Simulation summary

With transition-state theory on HSE06-D3(BJ)//r²SCAN+rVV10, we obtain for the reaction O-InCl2* + H2O → O-InCl(OH)* + HCl (co-reactant's ligand exchange; following O-H* + InCl3 → O-InCl2* + HCl; the grafted In is bonded to one O and one OH of the surface) on hydroxylated (110) face of rutile SnO$_{2}$ with 4.7 terminal OH and 4.7 bridging OH per nm² (1.29 nm² surface cell) (remark: r2SCAN+rVV10 missed its lab check on barriers; sensitive to the slab's thickness; the products lie above the transition state) a lg(k/s⁻¹), adsorbed state → TS, at 400 °C of 4.9.